{"formula": "amorphous HfO₂ with 6.7 OH per 100 Å² of surface", "case": "reaction O-[C3H9Si]* + Hf(NO3)4 → O-Hf(NO3)3* + [C3H9Si]NO3 at a full inhibitor layer of (dimethylamino)trimethylsilane (bound by SiMe3(NMe2) + H* → SiC3H9* + C2H7N; 2.5 per nm²), less one molecule per cell,, cell footprint 1.19 nm², gas pressure set to 10 Pa", "xc": "transition-state theory on HSE06-D3(BJ)//r2SCAN+rVV10", "remark": "not checked against measurements; one patch of a glass that a learned potential made; with estimated vibrations", "log10[k(250 °C)/s⁻¹] for the adsorbed precursor state reacting": -7.6}